Computed values

We ran r2SCAN meta-GGA on Gd2Po2O7 (Fd-3m, No. 227) and found that its shear modulus is 70 GPa and its Young's modulus is 182 GPa.

We ran r2SCAN+DMFT at 600 K with no U on the anions, paramagnetic, at long wavelengths on LiMnCrO4 (P4_122, No. 91) (double counting: following, bands: r2scan, kelvin: 600, wavelength: 633) and found that its long-wave refractive index by DMFT is 2.29.

Experiment gives CsInTe2 (I4/mcm) a band gap of 2.16 eV. We ran HSE06 hybrid DFT on CsInTe2 (I4/mcm, No. 140) and found that its theoretical least direct gap is 2.42 eV and its theoretical band gap with spin-orbit coupling is 1.62 eV.

When ScNbO4 (I4_1, No. 80) is calculated with HSE06 hybrid DFT, the volume is 11.9 Å³/atom.